First-principles data

| compound | system | method | remark | result |
|---|---|---|---|---|
| Ca and Zr co-doped wurtzite AlN (8.33% and 8.33% of cation sites, respectively) | (0001) film, -2% biaxial strain, one Al₄₀Ca₄Zr₄N₄₈ SQS, single-domain | r²SCAN+rVV10 | this method missed its lab check | effective d33 of a film clamped by its substrate, along the film normal 3.79 pm/V |
| Mg-substituted wurtzite ZnO (66.7% cation-site substitution) | (0001) film, -2% biaxial strain, one Mg₃₂Zn₁₆O₄₈ SQS, single-domain | DFT (r2SCAN) | the same calculation in r2SCAN+rVV10 missed its lab check | effective d33 of a film clamped by its substrate, along the film normal 5.74 pm/V |
| Mg-substituted wurtzite ZnO (33.3% cation-site substitution) | (0001) film, -1% biaxial strain, one Zn₃₂Mg₁₆O₄₈ SQS, single-domain | DFT (LDA) | the same calculation in r2SCAN+rVV10 missed its lab check | effective d33 of a film clamped by its substrate, along the film normal 5.63 pm/V |
| orthorhombic Pca2₁ HfO₂ | single-domain (101) epitaxial film at +1% in-plane biaxial strain, 1 ∥ long axis, 3 ∥ polarization defined relative to the fluorite phase | r²SCAN+rVV10 | not checked against measurements | effective d33 of a film clamped by its substrate, along the film normal -2.85 pm/V |
| HfO₂:Y (Pca2₁, 6.25% cation-site substitution, 1.56% of O sites vacant for charge balance) | ε_biax = -3%, (001) film, one Hf₃₀Y₂O₆₃ SQS, monodomain, axes: 1 long, 3 along P (P = 0 in fluorite) | DFT (r2SCAN) | not checked against measurements; functionals disagree widely | effective d33 of a film clamped by its substrate, along the film normal -0.88 pm/V |
| B-substituted wurtzite Al₀.₇₅Sc₀.₂₅N (8.33% cation-site substitution) | (0001) film, -3% biaxial strain, one Al₃₂Sc₁₂B₄N₄₈ SQS, single-domain | DFT-PBEsol | the same calculation in r2SCAN+rVV10 missed its lab check | effective d33 of a film clamped by its substrate, along the film normal 5.52 pm/V |
| ZrO₂:Y (Pca2₁, 6.25% cation-site substitution, 1.56% of O sites vacant for charge balance) | ε_biax = -3%, (111) film, one Zr₃₀Y₂O₆₃ SQS, monodomain, axes: 1 long, 3 along P (P = 0 in fluorite) | DFT (r2SCAN) | not checked against measurements | effective d33 of a film clamped by its substrate, along the film normal -7.07 pm/V |
| polar orthorhombic (Pca21) ZrO2 with Ge on 6.25% of the cation sites | (001) film at -2% biaxial strain, one quasi-random Zr30Ge2O64 cell, single domain, axis 1 the long one and 3 along the polarization as counted from fluorite | DFT-PBEsol | not checked against measurements | effective d33 of a film clamped by its substrate, along the film normal -3.00 pm/V |
| B-substituted wurtzite AlN (16.7% cation-site substitution) | (0001) film, -3% biaxial strain, one Al₄₀B₈N₄₈ SQS, single-domain | DFT (r2SCAN) | the same calculation in r2SCAN+rVV10 missed its lab check; linear only in small strains; functionals disagree widely | effective d33 of a film clamped by its substrate, along the film normal -0.52 pm/V |
| AlN (wurtzite), Zr content 6.25% of cation sites, compensating cation vacancies 2.08% of cation sites | (0001) film, 0% biaxial strain, one Al₄₄Zr₃N₄₈ SQS, single-domain | DFT (r2SCAN) | the same calculation in r2SCAN+rVV10 missed its lab check | effective d33 of a film clamped by its substrate, along the film normal 6.47 pm/V |
| polar o-phase Hf₀.₅Zr₀.₅O₂ (Pca2_1) doped with Al on 6.25% of cation sites, with 1.56% of the O sites vacant for charge compensation and a further 3.12% vacant uncompensated | σ = 0, Hf₁₅Zr₁₅Al₂O₆₁ SQS (one configuration), monodomain, direction 1 = longest axis, direction 3 = +P defined from the fluorite structure | DFT-PBEsol | not checked against measurements | thin-film piezoelectric coefficient d33,f along c, substrate-clamped -3.83 pm/V |
| polar o-ZrO₂ with 12.5% of the cations replaced by Ti | ε_biax = 0%, (111) film, one Zr₂₈Ti₄O₆₄ SQS, monodomain, axes: 1 long, 3 along P (P = 0 in fluorite) | DFT-PBEsol | not checked against measurements | effective d33 of a film clamped by its substrate, along the film normal -4.08 pm/V |
| wurtzite Al0.67Sc0.33N with B on 8.33% of the cation sites | (0001) film at -1% biaxial strain, one quasi-random Al28Sc16B4N48 cell, single domain | DFT (LDA) | the same calculation in r2SCAN+rVV10 missed its lab check | effective d33 of a film clamped by its substrate, along the film normal 10.04 pm/V |
| wurtzite Al0.67Sc0.33N with La on 8.33% of the cation sites | (0001) film at 0% biaxial strain, one quasi-random Al28Sc16La4N48 cell, single domain | DFT-PBEsol | the same calculation in r2SCAN+rVV10 missed its lab check | effective d33 of a film clamped by its substrate, along the film normal 13.16 pm/V |
| Lu-substituted wurtzite AlN (8.33% cation-site substitution) | (0001) film, -3% biaxial strain, one Al₄₄Lu₄N₄₈ SQS, single-domain | DFT-PBEsol | the same calculation in r2SCAN+rVV10 missed its lab check | effective d33 of a film clamped by its substrate, along the film normal 2.93 pm/V |
| Y-substituted wurtzite AlN (8.33% cation-site substitution) | (0001) film, 0% biaxial strain, one Al₄₄Y₄N₄₈ SQS, single-domain | DFT (r2SCAN) | the same calculation in r2SCAN+rVV10 missed its lab check | effective d33 of a film clamped by its substrate, along the film normal 5.06 pm/V |